DFT results

| formula | symmetry | case | theory | remark | result |
|---|---|---|---|---|---|
| β-PbO | Pbcm | Cl on O's site | r2SCAN+rVV10 with HSE06 band edges | further charges may be stable | (+/−) transition level above the valence band 2.95 eV; (+/−) transition level below the conduction band 0.01 eV |
| Hf2N2S | Immm, No. 71 | antisite N on the S sublattice (N_{S}) | DD-RSH-CAM | - | (0/−) acceptor level above the valence band 0.98 eV; (0/−) acceptor level below the conduction band 2.55 eV |